DFT results

C4 Mo1 Si3(010) (Cm, #8), slab thickness = 6.1 Å
functional: r2SCAN
average nearest-neighbour interatomic distance: 1.841 angstrom
z_max − z_min of the slab's atomic positions: 4.619 angstrom
minimum nearest-neighbour distance: 1.785 angstrom

Cu2 Ge1 Se3(010) (Cmc2_1, #36), slab thickness = 10.1 Å
functional: HSE06
average nearest-neighbour interatomic distance: 2.356 angstrom
z_max − z_min of the slab's atomic positions: 8.345 angstrom
minimum nearest-neighbour distance: 2.258 angstrom